{"formula": "trigonal BiRuSbO₆ (101̄0)", "sg": "P3̄1c, no. 163", "case": "terminated by Sb (out of RuSb) over a half-occupied layer of O, a half-occupied layer of O, Ru (out of RuSb) and Bi₂O₄, from the bulk band edges", "xc": "r²SCAN", "VBM depth below vacuum [eV]": 5.2}